PbBiBS4 (P21) / r2SCAN+rVV10 / average Bader volume of Pb: 25.2 Å3 / average Bader volume of Bi: 24.2 Å3 / average Bader volume of B: 3.9 Å3 / average Bader volume of S: 27.5 Å3
Sn₃InSr₂ (No. 8), 119Sn Mössbauer spectroscopy / r²SCAN / mean isomer shift δ with respect to CaSnO₃ or SnO₂: 2.27 mm/s
ZnNiSm (No. 189) / r²SCAN / ω_p: 3.62 eV / Fermi velocity v_F (rms): 3.64 ×10⁵ m/s / ρ·λ: 15.0 ×10⁻¹⁶ Ω m² / smallest principal plasma frequency: 3.05 eV / largest principal value of ω_p: 4.56 eV / product of resistivity and electron mean free path along the most favourable axis: 9.55 ×10⁻¹⁶ Ω m²
NbLa₂CaO₆ (No. 148) / r2SCAN shifted to the HSE06 gap / calculated absorption threshold measured from the band-gap energy: 0.33 eV / photon energy hν at the 10 per micron onset of direct absorption: 2.13 eV / absorption coefficient at 589 nm from direct transitions: 4.2 per μm / ideal solar cell efficiency η (thickness L = 0.5 μm, direct absorption): 10.1 %
EuCa₂AsCl₃ (No. 123) / r2SCAN+rVV10 / Im ε_inter at ħω = 3 eV: 2.6 / Im ε_inter at ħω = 5 eV: 3.2
elpasolite-type FeLiK₂F₆ / HSE / calculated electronic band gap: 5.12 eV
ReK₂Br₄F₂ (No. 12) / r2SCAN+rVV10 / energy separation to the next valence band of the same spin: 0.06 eV
CoMg₁₄CuO₁₆ (No. 47) / r2SCAN+U / electron effective mass m_n* (density of states): 3.3 m_e / N_C (300 K): 1.5e+20 cm⁻³ / energy distance to the next-lowest conduction band with the same spin orientation: 1.68 eV / effective mass of a hole (m*_h): 5.1 m_e / m_h* (DOS): 5.2 m_e / N_V (300 K): 3e+20 cm⁻³
YbCeSi₂O₇ (No. 5) / r2SCAN+U / minimum silicon–oxygen bond distance d_min: 1.62 angstrom / minimum ytterbium–oxygen bond distance d_min: 2.25 angstrom / minimum cerium–oxygen bond distance d_min: 2.32 angstrom
VThO₄Br (No. 12) / HSE / calculated E_g (direct): 3.01 eV / calculated band-gap energy (incl. SOC): 2.84 eV / calculated minimum direct band gap with spin-orbit coupling: 2.98 eV
In₂CuNi₃Hf₂ (No. 156) / r²SCAN / mean imaginary dielectric constant ε₂ due to interband transitions at wavelengths of 800 to 2500 nm: 28
YbCd4O(BO3)3 (Cm) / r2SCAN shifted to the HSE06 gap / zero-frequency electronic refractive index: 1.77 / high-frequency dielectric constant: 3.12 / index of refraction at 589 nm: 1.79 / Δn (long-wavelength limit): 0.043 / Δn(589 nm): 0.044 / V-number: 57